DFT results

Crystal; Space group; Theory; Result
NiPdAg; P4/nmm, #129; r2SCAN; "principal EFG component V_zz at the Ni site 0.90 ×10²¹ V/m²; quadrupole asymmetry parameter for nickel 0.00; Ni NQCC (absolute value) 3.51 MHz; highest nuclear quadrupole resonance frequency of nickel 1.75 MHz; principal EFG component V_zz at the Pd site 1.03 ×10²¹ V/m²; quadrupole asymmetry parameter for palladium 0.00"
La3Ge2S8Cl; C2/c, #15; r2SCAN; "principal EFG component V_zz at the Ge site -2.27 ×10²¹ V/m²; quadrupole asymmetry parameter for germanium 0.13; Ge NQCC (absolute value) 10.7 MHz; highest nuclear quadrupole resonance frequency of germanium 1.79 MHz; principal EFG component V_zz at the Cl site -5.21 ×10²¹ V/m²; quadrupole asymmetry parameter for chlorine 0.13"
Y3Mg3RhCuGa; P-6, #174; r2SCAN; "principal EFG component V_zz at the Rh site 11.0 ×10²¹ V/m²; quadrupole asymmetry parameter for rhodium 0.00; principal EFG component V_zz at the Cu site 1.82 ×10²¹ V/m²; quadrupole asymmetry parameter for copper 0.00; Cu NQCC (absolute value) 9.70 MHz; highest nuclear quadrupole resonance frequency of copper 4.85 MHz"
BaAg2In2; Pnma; r2SCAN; "principal EFG component V_zz at the Ba site -1.96 ×10²¹ V/m²; quadrupole asymmetry parameter for barium 0.33; Ba NQCC (absolute value) 11.2 MHz; highest nuclear quadrupole resonance frequency of barium 5.69 MHz"
CsAcSnSe3; P21/m, #11; r²SCAN+rVV10; "principal EFG component V_zz at the Sn site -12.3 ×10²¹ V/m²; quadrupole asymmetry parameter for tin 0.09"
FrCeCuTe3; Cmcm, #63; r²SCAN+rVV10; "principal EFG component V_zz at the Fr site 11.6 ×10²¹ V/m²; quadrupole asymmetry parameter for francium 0.76; principal EFG component V_zz at the Cu site -0.32 ×10²¹ V/m²; quadrupole asymmetry parameter for copper 0.33; Cu NQCC (absolute value) 1.71 MHz; highest nuclear quadrupole resonance frequency of copper 0.869 MHz"
Ca2Pt4InGa3; P-4m2; r2SCAN; "principal EFG component V_zz at the Ca site 1.63 ×10²¹ V/m²; quadrupole asymmetry parameter for calcium 0.04; Ca NQCC (absolute value) 1.61 MHz; highest nuclear quadrupole resonance frequency of calcium 0.344 MHz; principal EFG component V_zz at the In site -7.71 ×10²¹ V/m²; quadrupole asymmetry parameter for indium 0.00"
Sc2FeSn2; C2/m, #12; r2SCAN; "principal EFG component V_zz at the Fe site 2.77 ×10²¹ V/m²; quadrupole asymmetry parameter for iron 0.08"
CoInGa2; Cmcm; r2SCAN; "principal EFG component V_zz at the Co site -2.86 ×10²¹ V/m²; quadrupole asymmetry parameter for cobalt 0.11; Co NQCC (absolute value) 29.1 MHz; highest nuclear quadrupole resonance frequency of cobalt 6.22 MHz; principal EFG component V_zz at the In site -19.0 ×10²¹ V/m²; quadrupole asymmetry parameter for indium 0.68"
Tl3InU2Se6; C2/m, #12; r²SCAN+rVV10; "principal EFG component V_zz at the In site 4.04 ×10²¹ V/m²; quadrupole asymmetry parameter for indium 0.34; In NQCC (absolute value) 75.5 MHz; highest nuclear quadrupole resonance frequency of indium 12.5 MHz"
ordered BaPd3Sn0.5Si0.5; C2/m, #12; r2SCAN; "principal EFG component V_zz at the Ba site 4.03 ×10²¹ V/m²; quadrupole asymmetry parameter for barium 0.68; Ba NQCC (absolute value) 23.0 MHz; highest nuclear quadrupole resonance frequency of barium 12.3 MHz; principal EFG component V_zz at the Sn site -18.2 ×10²¹ V/m²; quadrupole asymmetry parameter for tin 0.15"
RhPd14Sn; Amm2, #38; r2SCAN; "principal EFG component V_zz at the Rh site 3.76 ×10²¹ V/m²; quadrupole asymmetry parameter for rhodium 0.59; principal EFG component V_zz at the Sn site -2.51 ×10²¹ V/m²; quadrupole asymmetry parameter for tin 0.70"
RhZnSn; P4/nmm, #129; r2SCAN; "principal EFG component V_zz at the Rh site -6.04 ×10²¹ V/m²; quadrupole asymmetry parameter for rhodium 0.00; principal EFG component V_zz at the Zn site -1.19 ×10²¹ V/m²; quadrupole asymmetry parameter for zinc 0.00; Zn NQCC (absolute value) 3.52 MHz; highest nuclear quadrupole resonance frequency of zinc 1.06 MHz"
elpasolite-type K2NaGaF6; -; r2SCAN; "principal EFG component V_zz at the K site 0.00 ×10²¹ V/m²; principal EFG component V_zz at the Na site 0.00 ×10²¹ V/m²; principal EFG component V_zz at the Ga site 0.00 ×10²¹ V/m²; principal EFG component V_zz at the F site 7.94 ×10²¹ V/m²; quadrupole asymmetry parameter for fluorine 0.00"
VFe2Pd; P4/mmm, #123; r2SCAN; "principal EFG component V_zz at the V site 1.19 ×10²¹ V/m²; quadrupole asymmetry parameter for vanadium 0.00; V NQCC (absolute value) 1.50 MHz; highest nuclear quadrupole resonance frequency of vanadium 0.321 MHz; principal EFG component V_zz at the Fe site 2.26 ×10²¹ V/m²; quadrupole asymmetry parameter for iron 0.33"
RhIr2Ga3; P4/mmm, #123; r2SCAN; "principal EFG component V_zz at the Rh site 0.63 ×10²¹ V/m²; quadrupole asymmetry parameter for rhodium 0.00"